DFT results

| Compound | Symmetry | Theory | Result |
|---|---|---|---|
| Th13O14Te12 | P-3m1 | r²SCAN+rVV10 | elongation ratio of the Wulff shape 1; area fraction of the dominant facet family in the Wulff shape 63 % |
| Sc3Sb2Te | Immm | r²SCAN+rVV10 | elongation ratio of the Wulff shape 1.01; ECS flatness 1; area fraction of the dominant facet family in the Wulff shape 62 %; weighted surface energy of the Wulff shape 0.69 J/m2; nanoparticle formation energy (size 5 nm) -1.066 eV per atom; sphericity Ψ of the equilibrium particle shape 0.82 |
| GaSn2Sb | I-42d | r²SCAN+rVV10 | elongation ratio of the Wulff shape 1; ECS flatness 1.02; weighted surface energy of the Wulff shape 0.65 J/m2; nanoparticle formation energy (size 5 nm) 0.145 eV per atom; sphericity Ψ of the equilibrium particle shape 0.94; A({001})/A_total from the Wulff construction 4 % |
| Sr3RuO6 | P21/c | DFT-r2SCAN | elongation ratio of the Wulff shape 1.01; ECS flatness 1.03; area fraction of the dominant facet family in the Wulff shape 21 %; weighted surface energy of the Wulff shape 0.87 J/m2; nanoparticle formation energy (size 5 nm) -2.231 eV per atom; sphericity Ψ of the equilibrium particle shape 0.95 |
| AgPdF6 | P-1 | DFT-r2SCAN | elongation ratio of the Wulff shape 1.15; ECS flatness 1.08; area fraction of the dominant facet family in the Wulff shape 35 %; weighted surface energy of the Wulff shape 0.29 J/m2; nanoparticle formation energy (size 5 nm) -1.380 eV per atom; sphericity Ψ of the equilibrium particle shape 0.80 |
| Rh2Ir7HgSn8Bi2 | R-3m | DFT-r2SCAN | elongation ratio of the Wulff shape 1; ECS flatness 2.9; area fraction of the dominant facet family in the Wulff shape 60 %; weighted surface energy of the Wulff shape 0.66 J/m2; nanoparticle formation energy (size 5 nm) -0.084 eV per atom; sphericity Ψ of the equilibrium particle shape 0.73 |
| HgSn13Se26 | P-1 | r²SCAN+rVV10 | elongation ratio of the Wulff shape 1.02; ECS flatness 2.79; area fraction of the dominant facet family in the Wulff shape 53 %; weighted surface energy of the Wulff shape 0.29 J/m2; nanoparticle formation energy (size 5 nm) -0.348 eV per atom; sphericity Ψ of the equilibrium particle shape 0.77 |
| Sc3VO | P4/mmm | DFT-r2SCAN | elongation ratio of the Wulff shape 1.03; ECS flatness 1; weighted surface energy of the Wulff shape 1.41 J/m2; nanoparticle formation energy (size 5 nm) -1.024 eV per atom; sphericity Ψ of the equilibrium particle shape 0.95 |
| Hf5CN4 | R-3m | DFT-r2SCAN | elongation ratio of the Wulff shape 1; ECS flatness 1.02; weighted surface energy of the Wulff shape 1.74 J/m2; nanoparticle formation energy (size 5 nm) -1.563 eV per atom; sphericity Ψ of the equilibrium particle shape 0.82 |